Simulation summary

the Nb-V-W compound NbVW in P-3m1 was studied in hybrid DFT (HSE06), where its lowest optical phonon at the zone centre (negative if imaginary) equals 134.0 cm⁻¹. the Zr-Ni-Cu-Al compound ZrNiCuAl in F-43m (+1.5% (001) biaxial strain, out-of-plane dimension fixed) was studied in hybrid DFT (HSE06) (remark: without LO-TO splitting), where its highest zone-center phonon equals 267 cm-1. Sn2Ge3Si3 in R3m was studied in DFT (LDA) (remark: without LO-TO splitting), where its highest zone-center phonon equals 434 cm-1. Within PBEsol+D3(BJ), lithium cadmium tin sulfide (Li2CdSnS4) in I-42m is found to have a lowest optical phonon at the zone centre (negative if imaginary) of 68.98 cm⁻¹.